Computed values

1. BeZn$_{3}$Te$_{4}$ (P$\bar{4}$3m): PET-OMAD-S+D3(BJ) (machine-learned potential) ZnTe–BeTe mixing energy (F$\bar{4}$3m endmembers as reference) 8.786 meV/atom
2. WMoO$_{4}$ (R3m): DFT-LDA electron effective mass 0.61 m_0
3. Ba$_{3}$La (Cmmm), in the Ba$_{3}$Sr lattice: HSE06 hybrid DFT lowest zone-center optical phonon frequency (negative if imaginary) 16.92 cm⁻¹
4. Lu$_{3}$As$_{2}$Bi (P$\bar{3}$m1): HSE06 hybrid DFT (remark: without LO-TO splitting) top zone-centre optical mode 192 cm⁻¹
5. Hf$_{4}$AgGa (I422): DFT (PBEsol) lowest zone-center optical phonon frequency (negative if imaginary) 79.38 cm⁻¹, basal-plane resistivity due to electron-phonon scattering at 300 K 177.2 μΩ cm, ρ$_{c}$ (phonon-limited, 300 K) 60.38 μΩ cm, electron-phonon coupling constant λ 0.545, electronic mean free path ℓ at 300 K 2.103 nm
6. Sb2Te3 (I41md), on the lattice of In2Te3: MS-B86bl (remark: doubtful: this method may have relaxed the cell to another structure than the given one) calculated energy band gap 0.51 eV [experimental value: Sb2Te3 (phase not stated): band gap 0.3 eV (approximate value, p-type)]
7. LuBrI2 (P21/m), +1.5% biaxial strain in the (010) plane, other dimensions held: r2SCAN+D3(BJ) elastic strain energy 1.039 meV/atom, direction-averaged in-plane stress σ$_{ip}$ (positive for tension) 0.281 GPa
8. Be$_{2}$Cl$_{3}$I (Cm): HSE06+D3 calculated direct band gap 6.578 eV
9. Mn$_{2}$Pt$_{3}$Cu (P4/mmm): r2SCAN meta-GGA mean atomic volume 14.3 Å^3/atom
10. Mg$_{2}$AgAlS$_{4}$ (I$\bar{4}$2m): DFT (PBEsol) electron effective mass 0.23 m_0
11. Ga$_{5}$PAs$_{4}$ (I$\bar{4}$): r2SCAN+SOC electron effective mass 0.07 m_0
12. LaGdLu$_{2}$Co$_{4}$Si$_{4}$ (Imm2): DFT (PBEsol) density of states N(E) averaged over approximately E$_{F}$ ± 0.4 eV 0.809 states/eV per atom, degree of spin polarisation around E$_{F}$ 4.37 %, G$_{Hill}$ 42.04 GPa, Young's modulus E in the Hill approximation 108.0 GPa, highest Γ-point phonon frequency of the simulation cell 377.6 cm⁻¹, maximum atom-resolved spin moment 7.026 μ_B
13. Nb$_{2}$Ag (I4/mmm): PBEsol+DMFT largest screened d-shell local moment in the paramagnetic phase 0.095 μ_B, max. d-shell μ$_{inst}$ 1.749 μ_B, effective mass enhancement 1.106
14. TaTiVCu (Ama2): r2SCAN+D3(BJ) formation energy from the elements 0.04 eV/atom
15. ZnCd2C3N6 (C2/m), +2% biaxial strain in the (010) plane: optB88-vdW elastic strain energy 6.424 meV/atom, direction-averaged in-plane stress σ$_{ip}$ (positive for tension) 3.991 GPa
16. ScGaF6 (R-3): r2SCAN meta-GGA electron effective mass 2.10 m_0
17. Ra$_{2}$ZnSeO$_{6}$ (Fm$\bar{3}$m): HSE06 hybrid DFT calculated energy band gap 1.09 eV
18. Si$_{3}$C (R3m): DFT (PBEsol) calculated energy band gap 0.00 eV
19. MgLaCuGa (F-43m): r2SCAN meta-GGA calculated energy band gap 0.00 eV
20. CuAu-ordered copper indium disulfide (P$\bar{4}$m2), (100) plane strained biaxially by +3%, remaining dimensions unchanged: DFT (PBEsol) elastic strain energy 19.03 meV/atom, direction-averaged in-plane stress σ$_{ip}$ (positive for tension) 4.584 GPa
21. Lu$_{2}$CrO$_{6}$ (I$\bar{4}$2m), shear strain of +3% between the [110] and [001] directions: revTPSS calculated direct band gap 2.531 eV
22. Ba5Ca (P4/mmm): revTPSS calculated energy band gap 0.00 eV
23. Mg$_{3}$ZnO$_{4}$ (Pm$\bar{3}$m): PBEsol on HSE06 bands with spin–orbit coupling orientation-averaged electron mobility at 300 K 312.8 cm²/(V s), μ$_{e}$ along the stress axis at 300 K 312.8 cm²/(V s), average electron mobility perpendicular to the stress at 300 K 312.8 cm²/(V s)
24. 6H-zinc monosulfide (P6$_{3}$mc), under 1.5 GPa: r2SCANh calculated energy band gap 3.52 eV [experimental value: ZnS (6H, P63mc) at ambient pressure: band gap 3.84 eV]